{"formula": "gaseous Ti(CH3)2CpCl", "xc": "ωB97X-D3(BJ)", "electric dipole moment [D]": 2.97}
{"formula": "gaseous RhH(C2H5)I(CO)3", "xc": "ωB97X-D3(BJ)", "electric dipole moment [D]": 4.23}
{"formula": "gaseous IrH(SiHCl2)Cl(CO)3", "xc": "ωB97X-D3(BJ)", "electric dipole moment [D]": 1.58}
{"formula": "gaseous RuHCl(PF3)4", "xc": "ωB97X-D3(BJ)", "electric dipole moment [D]": 2.97}
{"formula": "gaseous Sb(NEtMe)2(OH)", "case": "name: bis(ethylmethylamido)(hydroxo)antimony", "xc": "ωB97M-V without VV10//ωB97X-D3(BJ)", "electric dipole moment [D]": 1.88}
{"formula": "single gas-phase pair of neutral Re and Ir atoms", "case": "lowest electronic state found, positive when Ir carries the partial positive charge", "xc": "scalar-relativistic r²SCAN", "dipole moment at a separation of 1 Å [D]": -1.66, "dipole moment at a separation of 1.1 Å [D]": -1.00, "dipole moment at a separation of 1.2 Å [D]": -0.91, "dipole moment at a separation of 1.3 Å [D]": 0.20, "dipole moment at a separation of 1.4 Å [D]": 0.05, "dipole moment at a separation of 1.5 Å [D]": -0.10}
{"formula": "gaseous Mo(CH3)2Cl2", "xc": "ωB97X-D3(BJ)", "electric dipole moment [D]": 2.33}
{"formula": "gaseous PMe2(OiPr)", "case": "name: isopropoxydimethylphosphine", "xc": "ωB97M-V without VV10//ωB97X-D3(BJ)", "electric dipole moment [D]": 0.31}
{"formula": "gaseous Sc(CH3NC(CH3)NCH2)(Me-amd)2", "case": "Me-amd: N,N'-dimethylacetamidinate", "xc": "ωB97X-D3(BJ)", "electric dipole moment [D]": 0.23}
{"formula": "gaseous Ta(N(CH3)2)4(NH2NH)", "xc": "ωB97X-D3(BJ)", "electric dipole moment [D]": 2.04}
{"formula": "gaseous Ga(CH3C(O)O)(C2H5)2", "xc": "ωB97X-D3(BJ)", "electric dipole moment [D]": 0.68}
{"formula": "gaseous Mo(CO)5(py)", "case": "name: pentacarbonyl(pyridine)molybdenum", "xc": "ωB97M-V without VV10//ωB97X-D3(BJ)", "electric dipole moment [D]": 7.72}